First-principles data

We ran r²SCAN on the In6WO12 (0001) surface in R-3 and found that its ionization potential is 7.12 eV. When the (010) surface of CaB4O7 in Pmn21 is calculated with r²SCAN, the ionization potential is 6.54 eV. When the ZnGeF6 (01-12) surface in R-3 is calculated with r²SCAN, the ionization potential is 10.33 eV. We ran r2SCAN+U on the Ni3V2O8 (110) surface in Cmce and found that its ionization potential is 7.52 eV. We ran r2SCAN+rVV10 on the (0001) surface of Bi2SiSe4 in R-3m and found that its ionization potential is 5.56 eV. When the Sr8Al12O24TeSe (110) surface in P-43m is calculated with r²SCAN, the ionization potential is 3.26 eV. When the HfTe4 (001) surface in P21/m is calculated with r2SCAN+rVV10, the ionization potential is 4.63 eV. We ran r²SCAN on the LaSb3Se6 (101) surface in P21/m and found that its ionization potential is 5.50 eV. When the Sm3GaS6 (010) surface in Pnnm is calculated with r²SCAN (remark: 4f levels left out), the ionization potential is 6.04 eV. We ran r2SCAN+rVV10 on the BaZn2O3 (011) surface in Immm and found that its ionization potential is 3.31 eV. When the spinel CdCr2O4 (100) surface in Fd-3m is calculated with r2SCAN+U, the ionization potential is 4.25 eV. We ran r²SCAN on the AgZn2GaO4 (101) surface in I-42m and found that its ionization potential is 5.86 eV.